First-principles data

InGaZnO₄ (amorphous), O atom (bonded to 1 In, 2 Ga and 1 Zn; 2.72 Å from the defect) at an O vacancy holding one H (charge +1; as H on metal; the missing O was bonded to 2 Ga and 1 Zn; nearest metals Zn at 2.2 Å, Ga at 2.2 Å, Ga at 2.4 Å, Zn at 2.8 Å and Ga at 3.2 Å) by r2SCAN meta-GGA (remark: such values missed their lab check; a learned potential made the glass) => quadrupole coupling C_Q of ¹⁷O 3.15 MHz, field-gradient asymmetry η 0.32